Calculated properties

H/Si(110) with one H atop every surface Si atom, recoil ejection of H from the surface, kick 25° from the outward normal at a random open azimuth to the outermost H, which has 1 H-Si bond to the surface, 1.25 nm² cell at 0 K, single trajectory after a 3.763 eV recoil by r²SCAN molecular dynamics → maximum restoring force F_max on H 2.69 eV/Å, displacement of H along the outward surface normal at the maximum restoring force 0.64 Å, outgoing angle θ_out measured from the normal as the H gets clear of the surface 81 °, E_kin,∥(H) on clearing the surface 0.19 eV, Ek(slab) when the H gets clear of the surface 0.04 eV, maximum atomic displacement in the slab as the H atom clears the surface 0.11 Å